{"formula": "SrSn3S4", "sg": "Pm-3m", "xc": "r2SCAN+rVV10", "volume [Å³ per atom]": 25.0}
{"formula": "Cd3ZnSe4(331) slab", "sg": "P-43m", "xc": "r2SCAN+rVV10", "surface energy [J/m²]": 0.61}
{"formula": "Ba2Nb2O7", "sg": "P-1", "xc": "r2SCAN", "shear modulus [GPa]": 17, "Young's modulus [GPa]": 45}
{"formula": "CuMg2InS4", "sg": "I-42m", "xc": "HSE06", "lattice thermal conductivity in its best direction at 300 K by the Boltzmann equation in HSE06 [W/(m K)]": 8.10, "rise in the lattice thermal conductivity in HSE06 at 300 K with one isotope of each element [%]": 0.84}
{"formula": "MnFeGa2(112) slab", "sg": "I4/mmm", "xc": "r2SCAN+rVV10", "surface energy [J/m²]": 1.50}
{"formula": "Na4Cu3FeO8", "sg": "P2/m", "xc": "r2SCAN+U", "density [g/cm³]": 4.44, "energy above competing phases [meV/atom]": 30, "states at Fermi level [per eV per atom]": 0.20}
{"formula": "Co6(P3O10)(P2O7)2", "sg": "P21/m", "xc": "r2SCAN+U", "formation energy [eV per atom]": -2.12}
{"formula": "Ho5S7", "sg": "C2/m", "xc": "r2SCAN", "least plasma energy over polarisations [eV]": 0.98, "ratio of the second-greatest to the greatest of the three principal plasma energies": 0.46, "share of sunlight that a flat surface absorbs [%]": 77, "transmittance of daylight through a film 10 nm thick [%]": 87, "plasmonic quality −ε1/ε2 at 633 nm": 0.00, "reflectance at 633 nm [%]": 14}